Q: What does r²SCAN+rVV10 give for the band of the Si-O stretch of OH bonded to Si (the 3rd highest in wavenumber of 3 such; one mode per cell) at the reacting site after the step (O)2Hf(NEtMe)2* + H2O → (O)2Hf(NEtMe)(OH)* + HNEtMe (earlier: Hf(NEtMe)4 binds at O-H and loses NEtMe as HNEtMe, then the grafted group loses NEtMe as HNEtMe to another O-H) on amorphous SiO2 with a surface OH density of 4.1 nm⁻² (1.5 nm² per periodic cell) (remark: such values missed their lab check in r2SCAN+rVV10; one small patch, and a learned potential made the glass; the product may have lower forms)?
A: The harmonic frequency is 903 cm-1 and the harmonic wavenumber after deuteration (H → D) is 904 cm-1.